| compound | space group | case | theory | result |
|---|---|---|---|---|
| Au | Fm-3m | free-standing 1.04 nm diameter [110] nanowire, 14 atoms per repeat | r²SCAN | bond deficit of the ideal cut normalised to the bulk bond count (r_cut = 3.5 Å) 25 %; share of atoms with fewer nearest neighbours than in the bulk (ideal cut) 71 % |
| NiAl | Pm-3m | freestanding 1.49-nm-diameter nanowire oriented along the [111] direction, 74 atoms/cell, cell formula Al37Ni37 | r²SCAN | bond deficit of the ideal cut normalised to the bulk bond count (r_cut = 2.97 Å) 16 %; share of atoms with fewer nearest neighbours than in the bulk (ideal cut) 49 % |
| RuAl | Pm-3m | freestanding 0.49-nm-diameter nanowire oriented along the [110] direction, 6 atoms/cell, cell formula Al3Ru3 | r²SCAN | bond deficit of the ideal cut normalised to the bulk bond count (r_cut = 3.1 Å) 57 %; share of atoms with fewer nearest neighbours than in the bulk (ideal cut) 100 % |